First-principles data

| compound | symmetry | system | method | workfunction [eV] |
|---|---|---|---|---|
| tetragonal Zr3Se(100) slab | I-4 | slab thickness = 11.0 Å | DFT-PBEsol | 3.37 |